Calculated properties

When the (11-20) surface of BaGaGeH [P3m1] (10.8 Å film) is calculated with HSE06, the calculated Eg (direct) is 1.238 eV. When the hafnium titanium vanadium oxide HfTiV2O8 [Cmmm] is calculated with r2SCAN, the calculated E_gap is 0.00 eV. When intermetallic Co2Pt3Cu [P4/mmm] is calculated with SevenNet-l3i5 (machine-learned potential), the modulus of rigidity (Hill average) is 75.34 GPa, the Young's modulus E in the Hill approximation is 200.5 GPa, the C11 is 339.6 GPa, the C12 is 83.73 GPa, the C13 is 167.6 GPa and the C33 is 254.8 GPa. We ran r2SCAN on In5GaNP4As [R3] and found that its orientationally averaged effective hole mass (harmonic average) is 0.149 m0 and its alloy formation enthalpy from the R3 parent compounds In6NP4As and Ga6NP4As is -16.93 meV/atom. We ran HSE06 on SrCa5Se6 [C2/m] and found that its volume is 27.0 Å³ per atom. We ran HSE06 on a Li-on-Fe substitution in iron silicide FeSi2 [P4/mmm] (1 in 8) and found that its energy of substitution is 0.90 eV. We ran HSE06 on Ti4AlC2S [P-6m2] and found that its D(E) averaged from about 0.2 eV below to about 0.2 eV above EF is 0.194 states/eV per atom. When MgPt4Ni2Pd2 [Imm2] is calculated with LDA (remark: doubtful: it includes the strain energy of another functional's geometry), the alloy formation enthalpy from the I4/mmm parent compounds MgPt4Pd4 and MgPt4Ni4 is 20.80 meV/atom.